Calculated properties

YFe2Zn (space group R3m, No. 160) by optB86b-vdW -> net magnetic moment μ 0.62 μB/atom
L21 MnCo2Sn, +3% equibiaxial strain in (001) by DFT-HSE06 -> net magnetic moment μ 1.93 μB/atom; vs experimental value: unstrained MnCo2Sn (L2_1 Heusler, Fm-3m): saturation moment per atom 1.25 μB (magnetic measurements)
Mo3PtSe8 (space group R-3, No. 148) by v2-sregTM -> net magnetic moment μ 0.35 μB/atom
MgSm2Y (space group P4mm, No. 99) by DFT-PBEsol -> net magnetic moment μ 3.29 μB/atom